crystal	case	theory	remark	result
adlayer of chd on Ru(10-11)	1.59 nm² cell, chd: 1,3-cyclohexadiene	rev-vdW-DF2	not checked against measurements	adsorption energy per adsorbate averaged over the adlayer, 1.3 per square nanometre, negative if bound -2.70 eV; adsorption energy per adsorbate averaged over the adlayer, 1.9 per square nanometre, negative if bound -2.67 eV; adsorption energy per adsorbate averaged over the adlayer, 3.8 per square nanometre, negative if bound -1.77 eV
slab of GaN(0001) passivated with OH on ¾ of its uppermost Ga atoms and H2O on the remaining ¼, at an added HCl coverage of 3.8 per nm²	removal of one surface atom as GaCl3(g), 1.05 nm² cell	rev-vdW-DF2//r²SCAN+rVV10	not checked against measurements; a rebuilt layer, which a real surface needn't reach; an upper bound; the polar slab has an unscreened field; the starting surface has a lower form	removal energy at the easiest site found, with any ligands taken from the surface 3.69 eV